{"formula": "V_O–2F complex near the interface of SiO2 on the polar GaN faces", "case": "depth 1.4 Å in a-SiO2 from interface 2 with the N face (000-1) of GaN", "xc": "HSE06", "remark": "one site in one model; not checked against measurements", "total energy gain from adding 2 free F atoms, charge state 0 throughout [eV]": 9.48, "dissociation energy into 2 free F atoms, Fermi level at the CBM of GaN [eV]": 9.48}